Computed values

At the r2SCAN level, a (10-1)-oriented La2ScCrS6 surface in P21/c, monoclinic (terminated by S over S and S) shows a surface energy of 0.79 J/m2. According to r2SCAN with HSE06 band edges, Ba on Sc's site in Ba2ScSbO6 in Fm-3m (remark: further charges may be stable) has an emission width at 300 K (electron capture at charge 0) of 0.77 eV. At the r2SCAN+rVV10 with HSE06 band edges level, Se on Cd's site in HgCd3Se4 in Pmn21 (site 2a at 0 0.83 0.5) shows a zero phonon line (electron capture at charge +1) of 0.73 eV, a relaxation energy (electron capture at charge +1) of 0.53 eV, a mean phonon energy (electron capture at charge +1) of 16 meV and a classical barrier to nonradiative capture (electron capture at charge +1) of 0.02 eV. At the HSE06 level, Mg vacancy in MgS in F-43m shows a transition level above valence band (-1/-2) of 2.00 eV and a transition level below conduction band (-1/-2) of 2.52 eV. At the r2SCAN with HSE06 band edges level, zinc-site samarium (Sm_Zn) in zinc tantalate in Pbcn, orthorhombic (optimal growth conditions for forming the defect) (remark: further charges may be stable) shows a formation energy with Fermi level at valence band top (charge +1) of -2.52 eV. At the r2SCAN with HSE06 band edges level, hydrogen in an interstitial position (H_i) in ScAlCO in P63mc, hexagonal shows a transition level above valence band (+1/-1) of 1.71 eV and a transition level below conduction band (+1/-1) of 0.46 eV. According to r2SCAN, the La_Pd–Pd_La double antisite in LaPd in Cmcm, orthorhombic (charge: 0) has an energy to exchange two nearby atoms of 2.46 eV. At the r2SCAN+rVV10 with HSE06 band edges level, a zinc monovacancy (V_Zn) in ordered RbZnAs0.5P0.5 in P-6m2, hexagonal (Wyckoff position 1f (2/3, 1/3, 0.5)) (remark: further charges may be stable) shows a unpaired electrons (charge -1) of 1 and a unpaired electrons (charge -2) of 0.00. According to r2SCAN with HSE06 band edges, gallium-site silicon (Si_Ga) in α-copper gallium oxide (remark: further charges may be stable) has a transition level above valence band (+1/0) of 2.38 eV and a transition level below conduction band (+1/0) of 0.07 eV. At the r2SCAN with HSE06 band edges level, a native oxygen interstitial (O_i) in spinel ZnSc2O4 (remark: further charges may be stable) shows a transition level above valence band (+1/0) of 1.12 eV, a transition level below conduction band (+1/0) of 3.76 eV, a transition level above valence band (0/-2) of 3.09 eV and a transition level below conduction band (0/-2) of 1.79 eV. At the r2SCAN on a learned potential's paths level, interstitial germanium (Ge_i) diffusion in NiPdGe in P4/nmm, tetragonal (path: the easiest) shows a migration barrier of 0.94 eV. At the r2SCAN+rVV10 level, the random-alloy phase of GaAs0.756Sb0.244 in F-43m, cubic shows a volume of 23.9 Å³/atom. According to r2SCAN, the La_Te–Te_La double antisite in lanthanum oxytelluride in I4/mmm, tetragonal (charge: 0) has an energy to exchange two nearby atoms of 12.94 eV. At the r2SCAN level, the (100) surface of Tm2Mo2C3 in C2/m (ending in half a plane of C over Tm) shows a surface energy of 2.59 J/m2. According to r2SCAN with HSE06 band edges, hydrogen in an interstitial position (H_i) in AgPtO2 in P2/m, monoclinic (chemical potentials set by the host's decomposition products) (remark: further charges may be stable) has a formation energy with Fermi level at valence band top (charge +1) of 0.34 eV and a formation energy with Fermi level at valence band top (charge -1) of 3.45 eV. According to HSE06, a nitrogen–nitrogen defect pair (N_O–N_O) in monoclinic zirconium oxide in P21/c, monoclinic has a binding energy (positive if they attract) (Fermi level at mid-gap) of -0.04 eV, a binding energy (positive if they attract) (Fermi level at the conduction band's bottom) of -0.21 eV and a binding energy (positive if they attract) (between neutral defects) of 1.82 eV. According to r2SCAN, LaInO in P4/nmm, tetragonal has a formation energy of -2.28 eV/atom. According to HSE06, a (010)-oriented Mg2GaPN4 surface in Pmn21, orthorhombic (terminated by 2 Mg over 2 N, from the bulk band edges) has an electron affinity of 1.01 eV. According to r2SCAN, a dilute Bi solute in YbAuIn in P-62m (remark: it replaces Au) has a heat of solution at saturation of 0.19 eV and a change of volume of 14.4 Å³ per solute atom. According to HSE06, a zirconium–vacancy defect pair (Zr_Al–V_Al) in aluminum nitride (remark: v_Al can rearrange into a lower defect) has a binding energy (positive if they attract) (Fermi level at the valence band's top) of -0.53 eV, a binding energy (positive if they attract) (Fermi level at mid-gap) of 2.18 eV, a binding energy (positive if they attract) (Fermi level at the conduction band's bottom) of 0.87 eV and a binding energy (positive if they attract) (between neutral defects) of 3.97 eV. At the r2SCAN with HSE06 band edges level, barium-site potassium (K_Ba) in Ruddlesden-Popper barium orthostannate in I4/mmm, tetragonal (remark: further charges may be stable) shows a transition level above valence band (0/-1) of 0.88 eV and a transition level below conduction band (0/-1) of 3.49 eV. At the r2SCAN+rVV10 level, the (10-10) surface of Mn3SbTe3 in P63/m (ending in Te over Sb) shows a work function of 4.90 eV. At the r2SCAN+U+rVV10 level, Fe2Cl3F in C2/m, monoclinic shows a volume of 21.4 Å³/atom. At the r2SCAN+rVV10 level, a (010)-oriented Sr2GeSe2S2 surface in Ama2, orthorhombic (terminated by half a layer of Sr over S, from the bulk band edges) shows an electron affinity of 1.99 eV.